- Y2TeSe [R-3m], neutral Te vacancy, 28-atom cell, from the pure elements: WC (remark: doubtful: it includes the strain energy of another functional's geometry) defect formation energy 3.61 eV
- In$_{6}$GaAs$_{7}$ [P1], neutral $\mathrm{V_{In}}$ (site 1 of 6), 28-atom supercell, elemental reference states: GGA-PBEsol defect formation energy 3.15 eV
- ScZnAlO$_{4}$ [R3m], neutral $\mathrm{V_{O}}$ (next to 1 Al and 3 Zn), biaxial ε$_{∥}$ = -3%, (0001) plane in the ordered lattice's basis, cell size 28 atoms, μ$_{i}$ at pure-element values: WC (remark: doubtful: it includes the strain energy of another functional's geometry) defect formation energy 4.27 eV
- W$_{2}$Mo$_{2}$SeTe$_{7}$ [Pm], neutral $\mathrm{V_{W}}$ (next to 1 Se, 5 Te and 2 W), 24-atom supercell, elemental reference states: PET-OMAD-S (machine-learned potential) (remark: doubtful: it includes the strain energy of another functional's geometry) defect formation energy 1.40 eV